DFT results

Ru deposition on an Ru(0001) substrate by thermal ALD with sequential exposures to RuO<sub>4</sub> and then SiH<sub>4</sub>, doses: 10 Pa for 2 s then 100 Pa for 10 s, with 5 s purges; a mean-field microkinetic model on RPBE//rev-vdW-DF2 (worse than guessing on published processes) (remark: this model missed its lab check; etching, with solid SiO2 favoured; that may be false, as this functional puts deposition too far uphill; etching may be this functional's error); net Ru growth per cycle at 400 °C -1.5 atoms/nm²